I-doped SnO2 (P42/mnm, 3.12% of O sites substituted, 1.7×10²¹ cm⁻³), periodic array of neutral dopants, at the undoped r2SCAN lattice, site symmetry m by DFT (r2SCAN) (remark: not checked against measurements; the host is distorted throughout the cell; another form is close in energy, and other methods may prefer it) -> average distance from I to its nearest neighbors 2.580 angstrom, shortest I nearest-neighbor distance 2.535 angstrom, largest distance from I to a nearest neighbor 2.603 angstrom, displacement Δr of I relative to the host lattice site 0.64 angstrom, average nearest-neighbor distance of the replaced atom in the undoped crystal 2.064 angstrom, average relative change in lattice parameter for an unconstrained cell 1.613 %